Simulation summary

r2SCAN predicts that TeO₃ (space group R3̄c) (strained +3.38% in shear between [0001] and [112̄0]) (remark: without LO-TO splitting) has a top zone-centre optical mode of 849 cm^-1.